Calculated properties

When Rb2SiS3 (space group C2/m) (temperature: 100) is calculated with r²SCAN, the lattice thermal conductivity κL in the c direction at 100 K from the phonon BTE with the r2SCAN functional is 1.38 W m-1 K-1.
We ran r2SCAN+rVV10 on chalcopyrite ZnSiAs2 (temperature: 100) and found that its lattice thermal conductivity κL in the c direction at 100 K from the phonon BTE with the r2SCAN functional is 92.14 W m-1 K-1.